Calculated properties

crystal & symmetry & system & theory & remark & result \\
\hline
Cl6 Hf1 Hg1 & R-3 & +4.5% axial strain along [0001] at fixed cross-section & HSE06 hybrid DFT & - & theoretical direct band gap 3.282 eV \\
Br1 F2 K1 & P6$_3$/mmc & - & PBE0-1/3+SOC & - & theoretical electronic band gap 5.80 eV \\
Al2 Mn1 V1 & F-43m & ε_[110] = -1%, uniaxial & GGA-PBEsol & without LO-TO splitting & highest Γ-point phonon frequency 427 cm^-1 \\
Cs1 Lu1 Te2 & R-3m & - & GGA-PBEsol & - & Debye temperature derived from elastic moduli 168.6 K \\
Nb3Rh & Pm-3n & - & HSE06 hybrid DFT & - & N(E) within ~0.2 eV of E$_F$ 0.338 states/eV per atom \\
Cu1 Ga1 Hg2 Se4 & I-42m & - & BLYP+D3(BJ) & - & lowest q = 0 optical phonon frequency ν$_{opt}$ (minus sign if imaginary) 27.88 cm^-1 \\
Mg1 Te2 Zn1 & P-4m2 & ε_[001] = +1.2%, uniaxial & rSCAN & - & theoretical electronic band gap 2.04 eV \\
As6 Hf4 Pb1 Sn1 & I-42m & - & GGA-PBEsol & - & formation energy per atom -0.56 eV atom⁻¹ \\
HfTaNb & P3m1 & - & TASK & - & N(E) within ~0.2 eV of E$_F$ 1.120 states/eV per atom; mean carrier speed at the Fermi energy 3.629 10⁵ m/s \\
Cd2 Ge1 Te4 & I-4 & - & HSE06 hybrid DFT & - & theoretical electronic band gap 1.32 eV \\
In1 Y3 Zn2 & P4/mmm & - & r2SCAN meta-GGA & - & theoretical density 5.929 g/cc; average nearest-neighbor distance ⟨d$_{NN}$⟩ 3.111 angstrom; lattice parameter a 3.573 angstrom; c lattice constant 11.24 angstrom; ⟨d$_{NN}$⟩ (In site, 8-fold coordination) 3.272 angstrom \\
Pb4 S1 Se2 Te1 & P2/m & - & TASK & - & theoretical direct band gap 1.235 eV \\
Al1 La3 Li3 Mg2 Y3 & Imm2 & - & r2SCAN meta-GGA & - & theoretical density 3.817 g/cc; average nearest-neighbor distance ⟨d$_{NN}$⟩ 3.270 angstrom; lattice parameter a 5.415 angstrom; lattice parameter b 16.26 angstrom; c lattice constant 7.707 angstrom; ⟨d$_{NN}$⟩ (Li site, 14-fold coordination) 3.546 angstrom \\
Lu3 O8 Y1 & Cm & - & r2SCAN+D3(BJ) & - & formation energy per atom -3.26 eV atom⁻¹ \\
Cr1 Ti2 V3 & R-3m & - & HSE12s & - & theoretical electronic band gap 0.00 eV \\
Nb3Ir & Pm-3n & +1% biaxial strain in the (001) plane, other dimensions held & HSE06 hybrid DFT & without LO-TO splitting & highest Γ-point phonon frequency 326 cm^-1 \\
Cu6BSn2 & Fm-3m & - & GAM & without LO-TO splitting & highest Γ-point phonon frequency 552 cm^-1 \\
C1 Mo1 Nb1 Sn1 & P-3m1 & - & r2SCAN meta-GGA & - & theoretical electronic band gap 0.00 eV \\
TaNbN2 & Pmm2 & - & GGA-PBEsol & - & volume per atom 10.6 A^3/atom \\
As1 P2 Pb2 Sb1 Zn2 & C2 & - & DFT-LDA & - & volume per atom 25.9 A^3/atom \\
Ca6 Se8 Zr1 & Fm-3m & biaxially strained by +1.2% in the (111) plane & PET-OMat-S (machine-learned potential) & - & energy relative to the unstrained structure 1.957 meV/atom; average in-plane normal stress (+ tensile, − compressive) 0.923 GPa \\
Ag2 Ca4 Co1 Cu1 N2 & I4/mmm & cell parameters taken from Sr$_4$CoCuAg$_2$N$_2$ & HSE06 hybrid DFT & - & N(E) within ~0.2 eV of E$_F$ 0.387 states/eV per atom; spin polarization near E$_F$ -22.03 %; max. atomic spin moment m$_s$ 1.873 μB \\
Au1 Ba2 Bi1 & Fm-3m & cell parameters taken from Ba$_2$AuSb & HSE06 hybrid DFT & - & theoretical direct band gap 1.165 eV \\
Ni2GeO4 & Fd-3m & at 4 GPa & r2SCAN meta-GGA & without LO-TO splitting & highest Γ-point phonon frequency 759 cm^-1 \\